Calculated properties

the gas-phase protolysis SiH(N(CH3)2)3 + PH3 → CH3N(CH3)Si(N(CH3)2)(PH2)N(CH3)CH3 + H2 / PW6B95-D3(BJ)//ωB97X-D3(BJ) (remark: the same calculation in ωB97M-V missed its lab check on activation energies) / activation enthalpy ΔH‡ at 298 K for the singlet pathway from isolated reactants 231.6 kJ/mol
gas-phase reaction Ti(NH2)Cl3 + NH3 → Ti(NH2)2Cl2 + HCl / CCSD(T)//ωB97X-D3(BJ) (remark: the same calculation in ωB97M-V missed its lab check on activation energies; the saddle lies below the separated products; its basis overbinds saddles with such heavy atoms, so the barrier is probably too low) / activation enthalpy ΔH‡ at 298 K for the singlet pathway from isolated reactants 60.7 kJ/mol
exchange reaction MoI4(g) + SiCl4(g) → MoClI3(g) + SiCl3I(g) / PW6B95-D3(BJ)//ωB97X-D3(BJ) (remark: not checked against measurements) / activation enthalpy at 298 K relative to the separated reactants on the triplet surface 93.3 kJ/mol
gas-phase abstraction Ti(CH3)2Cp2 + O → Ti(CH2)(CH3)Cp2 + OH / ωB97M-V//ωB97X-D3(BJ) (remark: this method missed its lab check on activation energies) / activation enthalpy at 298 K relative to the separated reactants on the triplet surface -7.1 kJ/mol